Computed values

* p-OSG (SiCOH) with 2 CH3 per 3 Si (cell composition Si27C18O45H54), reaction Si-CH3 + H2 → Si-H + CH4 of one molecule with one Si-CH3 bond, at one 1.84 Å bond picked for a low transition state, with the attacked Si bonded to 3 O and 1 C, and the leaving C to 3 H and 1 Si at angles of 110°, 111° and 111° to the bond, in the product: r2SCAN+rVV10 (remark: the glass is a bond-switching model) distance between the attacked Si and the attacking H of the molecule 1.47 Å
* Si36N22C28H54 model of a-SiCN:H at 39 at% H, reaction Si-CH3 + H2 → Si-H + CH4 of one molecule with one Si-CH3 bond, at one 1.88 Å bond picked as typical, with the attacked Si bonded to 4 C, and the leaving C to 3 H and 1 Si at angles of 107°, 113° and 115° to the bond, in the product: r2SCAN+rVV10 (remark: the glass is a bond-switching model) distance between the attacked Si and the attacking H of the molecule 1.50 Å